DFT results

DFT (r2SCAN) predicts that Sm5CuPb3 (P63/mcm) has an average volume per atom of 29 A^3/atom. DFT (r2SCAN) gives Hf2ReFe (Fm-3m) an average volume per atom of 17 A^3/atom.